When B on Ga's site next to interstitial Ga in wurtzite GaN (space group P63mc) (charge 0, Cs symmetry) is calculated with r²SCAN, the boron–nitrogen bond distance in the defect center is 1.317 angstrom and the total spin magnetic moment is 1 Bohr magnetons.